Simulation summary

Within r²SCAN+rVV10, an O atom (in a molecule with no bond to the surface; bonded to H and C; donating an H bond to O) of intact adsorbed CF3COOH on amorphous SiO2 with 4.1 Si-CH3 per nm² (coverage 0.69 per nm²) (remark: one small patch, and a learned potential made the glass) is found to have a bonded O–H distance of 0.99 Å, a bonded O–C distance of 1.32 Å, a H···acceptor distance of the hydrogen bond donated to O of 1.75 Å and a height relative to the topmost heavy atom of the surface before adsorption of -0.8 Å.

A surface O atom (bonded to H and Al, and to Ti of the adsorbate; 0.7 Å below the adsorbate-free surface's top heavy atom) beside intact adsorbed TiI4 on amorphous Al2O3 with a surface OH density of 7.2 nm⁻² (coverage 0.90 per nm²) was studied in r²SCAN+rVV10 (remark: one small patch, and a learned potential made the glass; the surface is metastable, as it has a lower form; partly dissociated, with a bond stretched by over 18%; a bond of the surface opens), where its bonded O–H distance equals 0.96 Å, its bonded O–Al distance equals 1.83 Å and its O–Ti bond length to the adsorbate equals 1.97 Å.

A surface O atom (bonded to H and 2 Hf; donating an H bond to S; 0.1 Å above the adsorbate-free surface's top heavy atom) beside reacted H2S (split into SH (on Hf) and H (on O)) on pristine monoclinic HfO2(001) (coverage 0.95 per nm²) was studied in r²SCAN+rVV10 (remark: the surface is metastable, as it has a lower form; other products may be lower), where its bonded O–H distance equals 0.97 Å, its smallest bond length d(O–Hf) equals 2.07 Å, its maximum bond distance r_max(O–Hf) equals 2.17 Å and its H···acceptor distance of the hydrogen bond donated to S equals 2.47 Å.